We ran ωB97X-D3(BJ) on the insertion reaction MoCl4 + SiCl2 → Mo(SiCl3)Cl3 in the gas phase and found that its r(Mo···Cl) in the product (cleaved bond) is 3.68 Å, its BO_Mayer(Mo–Cl) of the broken bond in the product is 0.05, its r_Mo–Si (new bond, product geometry) is 2.43 Å, its Mayer bond order between the newly bonded Mo and Si atoms in the product is 1.02, its r_Si–Cl (new bond, product geometry) is 2.04 Å and its Mayer bond order between the newly bonded Si and Cl atoms in the product is 1.20.
We ran PBE0-D3(BJ)/SMD//B3LYP-D4 on the aqueous cleavage of the Si-N bond of Si(CH3)2(NH2)-NHSiH3 (a cluster model of SiCN) by HF with H3O⁺ (3 further explicit waters, etchant at 1 mol/L, its parts already together, associative path) (remark: this method missed its lab check; the change with temperature is unreliable; ωB97M-V's Si-N barriers are far below those from measured etch rates) and found that its log10 k (Eyring, per bond, k in s⁻¹, 80 °C, 1 M preassociated etchant) is 7.9.
When decomposition of adsorbed Al(C2H5)2Br to adsorbed Al(C2H5)Br and adsorbed C2H5 on Al/Sc-terminated Al3Sc(111) is calculated with harmonic transition-state theory on optB88-vdW//rev-vdW-DF2 (remark: the same calculation in rev-vdW-DF2 missed its lab check on barriers), the log10(kf/s⁻¹) at 200 °C is 6.0, the log10(kf/s⁻¹) at 300 °C is 7.1, the log10(kf/s⁻¹) at 400 °C is 7.8, the log10 kb (s⁻¹ per site, unit coverages) at 300 °C is 7.6 and the log10 of the reactive uptake coefficient per gas-surface collision at T = 300 °C is 0.0.
When the reaction N2H4(g) → N2H3* + H* (dissociative adsorption; N2H3 goes to the Ga atom and H to the N atom) at two bonded surface atoms (bare Ga and bare N) on bare GaN(11-20) (1.14 nm² cell) is calculated with r2SCAN+rVV10 (remark: its k-points omit Γ, so the gap may be too wide), the ε_HOMO of the starting slab relative to the vacuum level is -6.22 eV and the slab ε_LUMO referenced to the vacuum level (before reaction) is -3.12 eV.
We ran rev-vdW-DF2 on the reaction Ni(PF3)4(g) + 2/3 Si3H8(g) → NiSi2(s) + 4 PF3(g) + 8/3 H2(g) (remark: this method missed its lab check, putting depositions too far uphill) and found that its electronic energy change of the reaction, ΔE is 0.37 eV, its reaction free energy at 200 °C with each gas at 1 bar is -3.11 eV, its reaction free energy at 300 °C with each gas at 1 bar is -3.76 eV and its reaction free energy at 400 °C with each gas at 1 bar is -4.40 eV.
We ran r²SCAN on a Zn atom (bonded to 4 O; 3.43 Å from the defect) at an O vacancy holding two H (charge +2; as one H on metal and a hydroxyl; the missing O was bonded to 2 In and 1 Zn; nearest metals In at 1.9 Å, Zn at 2.3 Å, In at 2.6 Å, Ga at 2.9 Å and Ga at 3.3 Å) in amorphous indium gallium zinc oxide with an atomic ratio of In:Ga:Zn = 3:2:1 (remark: not checked against measurements; a learned potential made the glass; without the cell's charged background, about 0.2 eV higher per unit of positive charge; with the core hole its sign may differ) and found that its ΔEB(Zn 1s, initial state) with respect to the pristine-film Zn average is 0.19 eV and its Zn 1s BE shift (initial state only, same atom, defective minus pristine) is 0.53 eV.
We ran TASK on r2SCAN geometries on hexagonal GaN (P63mc) with Be substituting for 2.78% of the Ga atoms (1.2×10²¹ cm⁻³) (periodic array of neutral dopants, at the undoped r2SCAN lattice, no spin-orbit coupling) (remark: not checked against measurements) and found that its Fermi energy measured down from the top of the valence band in the dopant-free host with as many holes and a uniform neutralizing background is 0.163 eV.
When one impact of a neutral 5 eV H atom on clean Si(100)-p(2×2) with buckled dimers (incident along the normal, aimed at a point 0.1 Å from the highest Si atom, on a line that passes 0.10 Å from Si at the top and 1.82 Å from Si 1.4 Å below the top, slab at 0 K, at the moment of the greatest force on the projectile) is calculated with RPBE on r2SCAN geometries (remark: not checked against measurements; one trajectory, not a mean), the potential energy change ΔE_pot from the resting slab and far-off projectile is 5.05 eV.
When Al(CH3)2I* → Al(CH3)2* + I* on the Al-terminated Al3Ti(110) surface is calculated with r2SCAN+rVV10//rev-vdW-DF2 (remark: this method puts whole depositions too far uphill; an adsorbate has partly split), the surface reaction energy ΔE, each adsorbate in its own cell is -0.12 eV.
We ran CCSD(T)//PBE0-D3(BJ) on the gas-phase reaction SiBr3I → SiBr2I + Br (remark: not checked against measurements) and found that its reaction enthalpy ΔrH at T = 298 K is 359.4 kJ mol⁻¹.
When a vacuum-separated HfO2 (111) slab containing 3 cation layers and constructed from the monoclinic structure (space group P21/c) (with 4 × (O replaced by 2 F) on each face per 49 Å² cell) is calculated with one-shot HSE06 on r2SCAN+rVV10 orbitals and geometries (remark: not checked against measurements; the k-mesh can miss a band edge), the bulk-referenced electron affinity (average of the two surfaces) is 4.73 eV.
When an O atom (bonded to 1 Ga and 2 Zn; 3.83 Å from the defect) at interstitial H (charge -1; as H on metal; nearest metals Ga at 1.6 Å, Ga at 3.3 Å, Zn at 3.5 Å, Zn at 3.5 Å and Ga at 3.6 Å) in low-density amorphous InGaZnO4 (4.75 g/cm³) is calculated with r²SCAN (remark: such values missed their lab check; a learned potential made the glass; usually not the lowest form at this charge; includes a lasting rearrangement of the glass), the ¹⁷O QCC (C_Q) is 4.63 MHz and the quadrupolar asymmetry is 0.52.
We ran ωB97M-V/SMD//B3LYP-D4 with no outer waters on complex formation in water (S2O3²⁻ + [Ru(H2O)6]³⁺ ⇌ [Ru(S2O3)(H2O)5]⁺ + H2O) (ligand, in any protonation state: thiosulfate) (remark: this method missed its lab check; the method's mean absolute error on like measurements is 8.1 log units) and found that its base-10 logarithm of the binding constant K at 25 °C is 27.6 and its standard Gibbs free energy of reaction at 25 °C is -157.3 kJ mol⁻¹.
When charge-compensated Gd-doped tetragonal HfO2 (P42/nmc) with Gd on 12.5% of cation sites and vacancies on 3.12% of O sites (clamped to the polar phase's (111) plane at -2% biaxial strain, in its own lowest orientation, one quasi-random Hf28Gd4O62 cell) is calculated with r2SCAN+rVV10 (remark: the tetragonal cell is distorted, and is tetragonal only on average), the crystal density is 10.337 g cm⁻³ and the effective polar-mode frequency is 247 cm^-1.
We ran PBEsol on Mg-doped wurtzite ZnO with Mg on 50% of cation sites, confined to alternate (0001) planes (stress-free, Zn24Mg24O48 cell, single domain) (remark: not checked against measurements) and found that its piezoelectric coefficient e33 is 1.51 C/m2, its piezoelectric coefficient e31 is -0.60 C/m2, its piezoelectric coefficient e15 is -0.45 C/m2 and its e31,eff of a substrate-clamped thin film is -1.48 C/m2.
When a stack of α-In2Se3-type In2S3 (fourfold side down), α-In2Se3-type In2S3 (fourfold side up) and α-In2Se3-type In2S3 (fourfold side up) (bottom to top) in AbBcA BaCcB CbAaC stacking (sites lettered from the bottom, anions in capitals) is calculated with LDA (remark: not checked against measurements; rough, as the gap is nearly or fully closed; the LDA lacks long-range dispersion), the Eb per interface is 10.09 meV Å⁻².
We ran PBEsol ΔSCF on r2SCAN+rVV10 geometries on a surface Ta atom (bonded to 5 N, and to O of the adsorbate; 0.5 Å below the adsorbate-free surface's top heavy atom) beside reacted acetic acid (split into C2H3O (on Ta) and OH (on Ta)) on bare cubic TaN(100), distorted (coverage 0.65 per nm²) (remark: its lab check passed, but had no case like this; the thin slab distorts; the surface is metastable, as it has a lower form; the slab is probably too thin, so it may be 0.4 eV off; other products may be lower) and found that its Ta 4f7/2 core-level shift with respect to the substrate line is 0.28 eV.
When an extra Cu atom in amorphous SrTiO3 (charge +1, Fermi level at mid-gap, mean over cells' lowest sites) is calculated with r2SCAN+rVV10 on r2SCAN geometries (remark: not checked against measurements; a learned potential made the glass), the formation energy in the Cu-rich limit (bulk Cu reference) is 0.31 eV and the formation energy with μ_Cu set to the energy of an isolated Cu atom is -3.82 eV.
When the reaction [C4H8O]H* + HfCl4 → [C4H8O]HfCl3* + HCl at a full inhibitor layer of butanal (bound by butanal + H* → C4H9O*; 3.0 per nm²), less one molecule per cell, on hydroxylated m-ZrO2(-111) slab carrying 4.5 bridging OH per nm² (1.33 nm² cell) is calculated with ωB97M-V//r2SCAN+rVV10 (remark: not checked against measurements), the energy of the separated products relative to the separated reactants is -0.82 eV.
We ran r2SCAN+rVV10 on polar orthorhombic HfO2 (space group Pca2_1) with 3.12% of the cations replaced by Al and 3.12% by Ta (stress-free, one quasi-random Hf30AlTaO64 cell) and found that its crystal density is 10.390 g cm⁻³ and its effective polar-mode frequency is 308 cm^-1.
When the reaction MoOF4 → MoF4* + O* at a full inhibitor layer of butanethiol (bound by BuSH → C4H9* + S* + ½ H2; 2.7 per nm²), less one molecule per cell, on bare W(110) (1.48 nm² cell) is calculated with rev-vdW-DF2//r2SCAN+rVV10 (remark: not checked against measurements), the transition-state energy relative to the separated reactants is -3.38 eV, the activation energy from the adsorbed state is 0.06 eV, the TS energy on the inhibited surface relative to that on the uninhibited surface, each at its best site is 0.20 eV and the ΔE, separated reactants → adsorbed products is -3.60 eV.
We ran r2SCAN+rVV10 on the reaction Ti(NMe2)3* → Ti(NMe2)2* + NMe2* (further dissociation; following Ti(NMe2)4 → Ti(NMe2)3* + NMe2*; the grafted Ti is bonded to three Ru of the surface) on Ru(0001) surface, no adsorbates or surface termination groups (1.01 nm² cell) and found that its change in activation barrier due to zero-point energy is -0.03 eV and its ZPE(final state) − ZPE(initial state) is -0.01 eV.
When the aqueous oxidation of the Ge-Ge bond of GeH3-GeH3 (a cluster model of germanium) by H2O2 (3 further explicit waters, etchant at 1 mol/L, one-step oxidation) is calculated with ωB97M-V/SMD//B3LYP-D4 (remark: this method missed its lab check; probably too high, as this functional overestimates saddles with a long O-O bond), the electronic energy of the transition state relative to the separated reactants (2 Ge-O bonds form, Ge-Ge breaks, O-O breaks and 4 H transfers) is 137.5 kJ/mol.
When interstitially dissolved H in the subsurface region of NiSi(010) terminated by Ni and Si (axes b < a < c, 1.7 H atoms/nm², most stable site 2.15 to 4.3 Å deep) is calculated with RPBE on rescaled rev-vdW-DF2 geometries (remark: the same calculation in rev-vdW-DF2 missed its lab check on pure metals), the ΔE_abs for ½ H2(g) → H(abs) (exothermic negative) is 1.04 eV and the relative energy vs. surface H is 1.38 eV.